Calculated properties

KMnHfS3 (#63); DFT-r2SCAN; DOS at the Fermi level (SOC included) 0.21 per eV per atom; spin-orbit-corrected cohesive energy E_coh 4.66 eV per atom
ordered Hf2In2.5Al0.5 (#83); DFT-r2SCAN; ω_p 3.70 eV; Fermi velocity v_F (rms) 4.90 ×10⁵ m/s; ρλ 18.9 ×10⁻¹⁶ Ω m²; plasma frequency along the direction where it is lowest 3.08 eV; largest principal value of ω_p 3.97 eV; product of bulk resistivity and mean free path (ρ_0λ) along the optimal axis 17.7 ×10⁻¹⁶ Ω m²
SrIrGe3 (#107); DFT-r2SCAN; DOS at the Fermi level (SOC included) 0.33 per eV per atom
Pd3P (#62); DFT-r2SCAN (remark: metallic, and in good metals electrons carry most of the heat); Wiedemann–Franz estimate of the electron thermal conductivity in PBEsol at room temperature 21 W/(m·K); bulk modulus divided by modulus of rigidity 4.47; longitudinal sound velocity 4.59 km s⁻¹; v_t 1.91 km s⁻¹; Debye sound velocity v_D 2.16 km s⁻¹; T_Debye 263 K; minimum lattice thermal conductivity 0.78 W/(m·K)